Crystal, Space group, Method, Result
hexagonal ScPdSn, "P-62m, hexagonal", r2SCAN, cell volume per atom 19.4 Å^3/atom
orthorhombic BaAlO(BO3), "Cccm, orthorhombic", HSE06, computed band gap 6.30 eV
orthorhombic La3RhSn, "Pnma, orthorhombic", r2SCAN, total magnetic moment per atom 0.00 μ_B/atom
orthorhombic Cs2SbBr5, "Pnma, orthorhombic", HSE06, computed band gap 2.79 eV